Calculated properties

WPt2 (Immm) by DFT-r2SCAN -> density of states within about 0.2 eV of the Fermi level 0.535 states/eV per atom, mean Fermi velocity 5.834 10⁵ m/s
Al2MgSe4 (R-3m) by rVV10 -> hole mass (harmonic mean over directions) 0.674 m_e
La8AsSe4S3 (R-3m) by DFT-r2SCAN -> density of states within about 0.4 eV of the Fermi level 0.502 states/eV per atom
inverse Heusler CoFe2Si (1 1 0) surface, 3.9 Å thick layer by DFT-r2SCAN -> density of states within about 0.2 eV of the Fermi level 0.599 states/eV per atom, spin polarisation near the Fermi level -38.11 %, largest spin moment on one atom 2.995 μB
Ni5GeSi (P4/mmm), neutral Ge vacancy defect, 28-atom supercell, elemental reference states by DFT (LDA) (remark: doubtful: it includes the strain energy of another functional's geometry) -> formation energy 4.2 eV
AuLaSTe (Pbcm), Br-for-S substitution, 1 out of 8 by DFT-PBEsol -> substitution energy 0.6 eV
Pb3GeSn8S8Te2Se2 (Cm) by DFT-r2SCAN -> hole mass (harmonic mean over directions) 0.295 m_e
Pd3Ge (0 1 0) surface (Pnma), 3.9 Å thick layer by DFT-HSE06 -> work function 4.4 eV
Li2RbF3 (1 0 0) surface (Immm), 9.6 Å thick layer by mBEEF -> ionization energy 7.4 eV
LiBC (P63/mmc) by vdW-DF-cx (remark: doubtful: it includes the strain energy of another functional's geometry) -> formation energy -0.4 eV per atom
RhTlFr2F6 (1 1 0) surface (Fm-3m), 13.1 Å thick layer by DFT-r2SCAN -> ionization energy 5.0 eV
Li4Ca2MgSi2N6 (C2/m), Bi substituting for Si, 1 in 4 by MACE-MPA-0 (machine-learned potential) -> substitution energy 6.9 eV
SbVO4 (I41md), neutral O vacancy defect (next to 1 Sb and 2 V), 24-atom supercell, elemental reference states by DFT-r2SCAN -> formation energy 4.0 eV
Nb2B3 (0 0 1) surface (Cmcm), 4.7 Å thick layer by DFT-HSE06 (remark: doubtful: it includes the strain energy of another functional's geometry) -> surface energy 3.4 J/m²
Cd4SSe3 (Pm), neutral Cd interstitial, 32-atom supercell, elemental reference states by SevenNet-0 (machine-learned potential) -> formation energy 1.1 eV
AuY2Si2 (1 0 0) surface (P4/mbm), 6.8 Å thick layer by DFT (LDA) (remark: doubtful) -> density of states within about 0.2 eV of the Fermi level 0.563 states/eV per atom
Pd12AuIn3 (P4/mmm), Pb substituting for In (site 2 of 2), 1 in 6 by BEEF-vdW -> density of states within about 0.4 eV of the Fermi level 0.844 states/eV per atom
SnCu2Sc2 (1 0 0) surface (P4/mbm), 3.5 Å thick layer by DFT-PBEsol -> work function 3.7 eV
Al4RhLa2Ge2 (1 0 0) surface (I4/mmm), 4.3 Å thick layer by DFT-r2SCAN -> density of states within about 0.2 eV of the Fermi level 0.423 states/eV per atom
MgSnAt4, sheet by DFT-r2SCAN -> lattice constant a 4.433 Å, lattice constant b 7.865 Å, height between the outermost atoms 3.721 Å
In5AuLa (P4/mmm) by HSEsol -> density of states within about 0.4 eV of the Fermi level 0.375 states/eV per atom
InCsBr3 (1 1 0) surface (Fm-3m), 8.0 Å thick layer by r2SCAN+rVV10 -> ionization energy 6.0 eV
α-Cu2BaS2 (0 0 1) surface, 15.3 Å thick layer by DFT-r2SCAN -> electron affinity 2.0 eV
IrTi2Si2 (C2/m) by sX-LDA -> density of states within about 0.4 eV of the Fermi level 0.500 states/eV per atom
Hg4SSe2Te (Pmm2), I substituting for Se, 1 in 8 by WC -> theoretical gap between filled and empty levels 0.000 eV
H2FePO5 (C2/c), N-for-O substitution (next to 2 H), doped with 3.33% nitrogen by PBEsol+U (remark: not the ground state) -> net spin moment of the cell 29 μB, largest spin moment on one atom 4.347 μB
Cr3Si-type Mo3Si by optB88-vdW -> density of states within about 0.4 eV of the Fermi level 0.496 states/eV per atom
GaCu4Pd7 (10-10) surface (P-3m1), 11.0 Å thick layer by HISS (remark: doubtful: it includes the strain energy of another functional's geometry) -> surface energy 1.5 J/m²
AlTi4CN2 (P63/mmc), Pb-for-Al substitution, doped with 12.5% lead by DFT-r2SCAN -> lattice constant a 3.011 Å, lattice constant c 23.52 Å, mean distance from the doped site to its 12 nearest neighbours 2.945 Å, change in volume per atom 0.790 %
Ni4Pd3Co2 (1 1 0) surface (C2/m), 10.2 Å thick layer by HSE12 -> magnetic moment 1.0 μB per atom
GaPtLa2 (1 0 0) surface (P21/m), 5.7 Å thick layer by DFT-PBEsol -> density of states within about 0.2 eV of the Fermi level 1.079 states/eV per atom
Cu3Mg2Ge (R-3m), As-for-Ge substitution, 1 out of 4 by DFT-r2SCAN -> substitution energy 0.1 eV